DD-r2SCAN gives hydrogen at an interstitial site in zinc-blende AlAs (F-43m) (total magnetic moment 0 μB for q = +1 and 1 μB for q = 0) (remark: one charge is never the lowest (negative U)) a configuration coordinate displacement ΔQ for the +1/0 transition of 5.05 amu^½ Å and a peak atomic displacement for the +1/0 charge-state pair of 1.72 Å. HSE gives the nitrogen-carbon pair (N_Si–C_Si) in diamond cubic Si (total magnetic moment 1 μB for q = 0 and 0 μB for q = -1) a configuration coordinate displacement ΔQ for the 0/-1 transition of 0.87 amu^½ Å and a peak atomic displacement for the 0/-1 charge-state pair of 0.08 Å. HSE gives interstitial N near the interface of SiO2 on Si3N4 (3.1 Å into the amorphous Si3N4 from interface 1, bonded to 1 N + 2 Si at charge +1, bonded to 3 Si at charge -3) (remark: one site in one model; this method missed its lab check; includes rebonding) a configuration coordinate displacement ΔQ for the -1/-3 transition of 11.3 amu^½ Å. HISS predicts that substitutional silver on the aluminum site in α-Al2O3 (total magnetic moment 1 μB for q = -1 and 0 μB for q = -2) has a configuration coordinate displacement ΔQ for the -1/-2 transition of 3.92 amu^½ Å and a peak atomic displacement for the -1/-2 charge-state pair of 0.34 Å. DD-r2SCAN gives B on C's site next to Mg on Si's site in 4H-SiC (P63mc) (on the quasi-cubic site of C and the quasi-cubic site of Si, net spin 1 μB at charge +2 and 2 μB at charge +1) (remark: it has rearranged away from the named sites; one charge is never the lowest (negative U); the same atoms are lower as another defect) a configuration coordinate displacement ΔQ for the +2/+1 transition of 1.41 amu^½ Å and a peak atomic displacement for the +2/+1 charge-state pair of 0.15 Å. r²SCAN gives Si on Hf's site next to W on Hf's site in monoclinic HfO2 (P21/c) (net spin 1 μB at charge -1 and 2 μB at charge -2, in a metastable form at charge -2) (remark: may be a broken-symmetry spin state) a configuration coordinate displacement ΔQ for the -1/-2 transition of 1.78 amu^½ Å and a peak atomic displacement for the -1/-2 charge-state pair of 0.12 Å. DD-r2SCAN predicts that the scandium-lithium pair (Sc_Ga–Li_Ga) in wurtzite GaN (total magnetic moment 3 μB for q = +1 and 2 μB for q = 0) (remark: the same atoms are lower as another defect; the spin is unsure) has a configuration coordinate displacement ΔQ for the +1/0 transition of 1.89 amu^½ Å and a peak atomic displacement for the +1/0 charge-state pair of 0.16 Å. r²SCAN gives substitutional vanadium in cubic diamond (C) (total magnetic moment 0 μB for q = +1 and 1 μB for q = 0) a configuration coordinate displacement ΔQ for the +1/0 transition of 4.03 amu^½ Å and a peak atomic displacement for the +1/0 charge-state pair of 0.53 Å. DD-r2SCAN predicts that Cu on Ti's site in rutile TiO2 (P42/mnm) (net spin 3 μB at charge 0 and 2 μB at charge -1) (remark: the same atoms are lower as another defect; depends on the cell's size) has a configuration coordinate displacement ΔQ for the 0/-1 transition of 3.20 amu^½ Å and a peak atomic displacement for the 0/-1 charge-state pair of 0.23 Å. HISS gives substitutional titanium on the tin site in rutile SnO2 (total magnetic moment 1 μB for q = +1 and 0 μB for q = 0) a configuration coordinate displacement ΔQ for the +1/0 transition of 3.27 amu^½ Å and a peak atomic displacement for the +1/0 charge-state pair of 0.24 Å. HSE predicts that the vacancy-magnesium pair (Va_Al–Mg_Al) in wurtzite AlN (P63mc) (total magnetic moment 3 μB for q = -1 and 2 μB for q = -2) (remark: the spin is unsure; the pair isn't bound at some charges) has a configuration coordinate displacement ΔQ for the -1/-2 transition of 1.02 amu^½ Å and a peak atomic displacement for the -1/-2 charge-state pair of 0.10 Å. HISS gives substitutional phosphorus on the oxygen site in beta-Ga2O3 (C2/m) (O site in a shell of 3 Ga, mean radius 1.91 Å, charge states +2 and +1 with net moments of 1 μB and 0 μB respectively, the +1 state being metastable) (remark: one charge is never the lowest (negative U)) a configuration coordinate displacement ΔQ for the +2/+1 transition of 3.30 amu^½ Å and a peak atomic displacement for the +2/+1 charge-state pair of 0.21 Å. HISS predicts that substitutional chromium on the gallium site in zinc-blende GaSb (F-43m) (total magnetic moment 3 μB for q = 0 and 4 μB for q = -1) (remark: may be a broken-symmetry spin state) has a configuration coordinate displacement ΔQ for the 0/-1 transition of 3.48 amu^½ Å and a peak atomic displacement for the 0/-1 charge-state pair of 0.13 Å. DD-r2SCAN predicts that substitutional iron on the hafnium site in HfSiO4 (I41/amd) (total magnetic moment 5 μB for q = -1 and 4 μB for q = -2) has a configuration coordinate displacement ΔQ for the -1/-2 transition of 1.58 amu^½ Å and a peak atomic displacement for the -1/-2 charge-state pair of 0.09 Å. DD-r2SCAN predicts that the vacancy-boron pair (Va_Si–B_Si) in zinc-blende Si0.5Ge0.5 (F-43m) (ordered alloy, total magnetic moment 1 μB for q = 0 and 2 μB for q = -1) (remark: the spin is unsure) has a configuration coordinate displacement ΔQ for the 0/-1 transition of 2.73 amu^½ Å and a peak atomic displacement for the 0/-1 charge-state pair of 0.15 Å. DD-r2SCAN gives Pt on Zn's site in wurtzite ZnO (P63mc) (net spin 1 μB at charge +1 and 0 μB at charge 0) (remark: the spin is unsure) a configuration coordinate displacement ΔQ for the +1/0 transition of 3.50 amu^½ Å and a peak atomic displacement for the +1/0 charge-state pair of 0.35 Å.